DFT results

Compound & Case & Theory & Remark & Stable charge across the gap of In0.5Ga0.5As [e] \\
\hline
arsenic vacancy with S added, close to the interface between Al2O3 and As-terminated In0.5Ga0.5As(001) & 1.1 Å deep in In0.5Ga0.5As, interface 1, top As-terminated In0.5Ga0.5As(001)/Al2O3 interface & r²SCAN & one site in one model; shallow levels aren't counted & 1 \\